DFT results

Fe2CoNi(100) surface [#139], 5.5-Å-thick slab
functional: DFT (PBE)
work function Φ: 4.63 eV

TiAl2, (010) surface slab, ~12 Å thick
functional: r2SCAN+rVV10
work function Φ: 4.39 eV

TiTaAlC(10-10) surface [#164], 13.3-Å-thick slab
functional: DFT (PBE)
work function Φ: 3.92 eV

MgZnO2, (001) surface slab, thickness ≈ 11 Å, Hg substituted for the outermost Zn
functional: WC
work function Φ: 3.60 eV